First-principles data

With DFT-LDA, we obtain for half-Heusler TaRuSb a theoretical band gap of 0.6 eV.